First-principles data

clean w-ZnO(10-10), reaction AlMe3 → AlMe2* + Me* (dissociative adsorption), surface cell area 1.34 nm² by ωB97M-V//r2SCAN+rVV10 (remark: r2SCAN+rVV10 missed its lab check on barriers) => activation barrier (from the adsorbed state) 1.42 eV, transition-state energy (relative to the separated reactants) -1.07 eV, reverse barrier 0.10 eV, overall barrier (largest rise from any state to a later one) 1.42 eV
Ge(001)-(2×1) with all other surface sites capped by Cl, reaction I* + H* → HI(g) (recombinative desorption) at the two atoms of one dimer (Ge-I and Sn-H), surface cell area 2.56 nm² by HSE06-D3(BJ)//r2SCAN+rVV10 (remark: r2SCAN+rVV10 missed its lab check on barriers) => activation barrier 1.21 eV, reverse barrier (from the adsorbed products) 0.20 eV, overall barrier (largest rise from any state to a later one, desorption included) 1.91 eV